- MgPb2Sn2S5 in No. 160, (11-20) face, 4.0 Å slab: r²SCAN+SOC (remark: doubtful: it includes the strain energy of another functional's geometry) specific surface energy 0.1 J/m^2